amorphous Si91Al9 oxynitride with 90% N | r2SCAN+rVV10 (remark: a learned potential made the glass) | density: 3.025 g/cc | elastic modulus (E): 239 GPa | mean coordination of the cations: 4.04 | avg. bond length: 1.747 Å | energy of formation: -1.25 eV/atom
a-Al2O3–SiO2–Y2O3 (34.8 mol% Al2O3, 51.9 mol% SiO2, 13.3 mol% Y2O3) | a learned potential | density: 3.093 g/cc | total atomic number density: 76.30 atoms/nm³ | average cation CN: 4.612